First-principles data

1. Ga2AlPSb2 (P3m1): PET-OMat-S (machine-learned potential) C44 26.70 GPa, Poisson's ratio from the Hill-averaged bulk and shear moduli 0.256, Vickers hardness HV from an empirical formula 4.572 GPa, longitudinal wave speed cL in a polycrystal 4.519 km s⁻¹, S-wave velocity of the polycrystalline material 2.590 km s⁻¹, ΘD (elastic) 285.4 K
2. Sr2IrRhN2 (Pmmm): PET-OMat-S (machine-learned potential) formation enthalpy -0.62 eV/atom
3. Li2HgSiS2Se2 (C2): GGA-PBEsol computed minimum direct band gap 1.656 eV
4. Ga5AlAs4Sb2 (Pmm2), on the lattice of Ga5AlP4Sb2: HSE computed minimum direct band gap 1.093 eV
5. zinc-blende ZnSe: HSE computed minimum direct band gap 2.432 eV [expt.: band gap 2.82 eV]
6. LaSc3S4 (Pm-3m), +0.75% biaxial strain in the (001) plane: GGA-PBEsol average DOS within approximately ±0.2 eV of the Fermi level 0.567 states/eV per atom, strain energy 1.776 meV per atom, average in-plane stress (σxx + σyy)/2 (tensile > 0) 1.881 GPa
7. GaAl3P3As (Pmm2): r2SCAN+D4 V/N 20.8 Å^3/atom
8. CsSbTeO6 (P312): AM05 average high-frequency dielectric constant 2.987, static refractive index n(0) averaged over directions 1.728, Δn (ne − no) -0.207
9. LiYTe2 (R-3m): GGA-PBEsol mass density 5.314 g cm⁻³, mean NN distance 3.001 Å, unit cell dimension a 4.272 Å, c-axis lattice parameter 20.82 Å, avg. NN distance at the Te site (6 neighbors) 3.016 Å
10. ZnGa2GeO6 (P-3m1): MACE-MPA-0+D3(BJ) (machine-learned potential) C44 30.97 GPa, Poisson's ratio from the Hill-averaged bulk and shear moduli 0.275
11. Ga5PSb4 (Imm2): PET-MAD-S 1.6 (machine-learned potential) shear modulus (VRH average) 33.61 GPa, polycrystalline Young's modulus (Hill) 83.21 GPa, Poisson's ratio from the Hill-averaged bulk and shear moduli 0.238, Vickers hardness HV from an empirical formula 5.075 GPa, longitudinal wave speed cL in a polycrystal 4.279 km s⁻¹, S-wave velocity of the polycrystalline material 2.509 km s⁻¹
12. Ti6Ga2P (P-62m): LDA average DOS within approximately ±0.2 eV of the Fermi level 0.867 states/eV per atom
13. Ba2ZnCu (P4/mmm): GGA-PBEsol V/N 30.1 Å^3/atom
14. Sr2Pd (I4/mmm): GGA-PBEsol (remark: without LO-TO splitting) top zone-centre optical mode 137 cm^-1
15. He (Pm-3n): HSE06+D3 (remark: doubtful: two programs disagree under rVV10; without LO-TO splitting) top zone-centre optical mode 79 cm^-1
16. Ga3AlPAs3 (Pmm2), biaxially strained by +1.5% in the (001) plane: TASK computed minimum direct band gap 1.859 eV